First-principles data

Tl2SnCl5F (I4mm) by DFT-HSE06 => theoretical least direct gap 4.19 eV, theoretical band gap with spin-orbit coupling 3.70 eV, theoretical least direct gap with spin-orbit coupling 4.19 eV